HSE06 predicts that vacant O site near the boundary between non-crystalline HfO2 and non-crystalline In2O3 (within a-In2O3, 6.5 Å beyond interface 2, first shell of 4 In) (remark: one site in one model; a metastable level; the glass itself may hold the carrier; not converged with the cell's size; this method missed its lab check) has an ε(+1/0) − E_VBM, a-In2O3 of 2.01 eV, a CTL (+1/0) depth below the a-In2O3 CBM of 0.03 eV, an ε(+1/0) − E_VBM, a-HfO2 of 2.11 eV and a CTL (+1/0) depth below the a-HfO2 CBM of 3.45 eV. scalar-relativistic r²SCAN predicts that a neutral Ar atom interacting with a neutral Cd atom in vacuum (most stable electronic state found) has an E_HOMO at R = 3.5 Å of -5.73 eV. rev-vdW-DF2 predicts that Ge in place of one Si atom 3.0 Å below the Co/Si-terminated CoSi(100) surface (remark: this method missed its lab check on pure metals) has an energy of the impurity at this site relative to the same kind of site 4.4 Å deep (negative means more stable here) of -0.03 eV. LAK on r²SCAN geometries gives an H atom (neighbours Zn at 1.77 Å (which has 4 O), In at 1.81 Å (5 O); nearest O at 2.45 and 2.52 Å) at interstitial H (charge -1; as H on metal; nearest metals Zn at 1.8 Å, In at 1.8 Å, In at 2.8 Å, Ga at 2.9 Å and In at 3.0 Å) in amorphous In-Ga-Zn oxide (In:Ga:Zn = 4:1:1) (remark: such values missed their lab check, which had only other elements; a learned potential made the glass; usually not the lowest form at this charge) a nuclear quadrupole coupling constant C_Q of ²H of 0.080 MHz and an asymmetry η_Q of the quadrupole coupling tensor of 0.03.